DFT results

1. unsupported 8-cation-layer ZrO₂ (101) slab cleaved from the tetragonal P42/nmc phase, indices in the a, b, c = 3.6, 3.6, 5.2 Å setting, adsorbate-free: LDA on r2SCAN+rVV10 geometries (remark: not checked against measurements) γ_surf (mean of both faces) 1.41 J/m^2, relative energy with the bulk monoclinic (P21/c) phase set to zero 305.1 meV per cation, bulk energy of the parent phase with respect to monoclinic P21/c bulk 54.7 meV per cation, absolute value of the vacuum-level discontinuity across the film 0.00 eV
2. a free-standing (101) film of 5 cation layers cut from tetragonal (P42/nmc) HfO2, indexed on a 3.6 × 3.6 × 5.2 Å cell, with 1 H2O taken up on each face per 45 Å² cell: PBEsol on r2SCAN+rVV10 geometries (remark: the same calculation in r2SCAN+rVV10 missed its lab check) γ_surf (mean of both faces, relative to the crystal and free H2O at 0 K) 0.62 J/m^2, reaction energy per H₂O taken up by the bare film (negative if exothermic) -1.725 eV
3. Pca2_1 Hf₀.₅Zr₀.₅O₂ (010) slab in vacuum (6 cation layers), 1:1 replacement of O with NH on both faces, 1 per face per 27 Å² cell, Hf and Zr occupying alternate planes, polar along c: r2SCAN+rVV10 (remark: not checked against measurements) γ_surf (mean of both faces, relative to the crystal and free NH3 and H2O at 0 K) 2.92 J/m^2, energy with respect to the bulk monoclinic (P21/c) phase and isolated NH₃ and H₂O molecules at 0 K 845.3 meV per cation, bulk energy of the parent phase with respect to monoclinic P21/c bulk 38.7 meV per cation, energy of reaction of the bare film with NH₃ to release H₂O, per O replaced by NH (exothermic if negative) 1.190 eV